Calculations on ordered InGa0.5Al0.5O3 (space group R3, rhombohedral) with HSE06@PBE (remark: doubtful: the step to a band edge, which was taken from another method's bands, may not hold here) yield a computed band gap of 3.77 eV.
Calculations on NbZrPb2O6 (space group I4mm, tetragonal) with PBE yield a DOS within ~0.2 eV of EF of 0.386 states/eV per atom.
Calculations on ordered TiPtSi0.5Ge0.5 (space group P-4m2, tetragonal) (-2.4% uniaxial strain parallel to [100]) with PBEsol yield a V/N of 16.8 A^3/atom.
With SevenNet-l3i5 (machine-learned potential), we obtain for KNaMgF4 (space group I4mm) (-3.6% biaxial strain in the (001) plane) an E(ε) − E(0) of 13.53 meV per atom and an average in-plane stress (σxx + σyy)/2 (tensile > 0) of -4.543 GPa.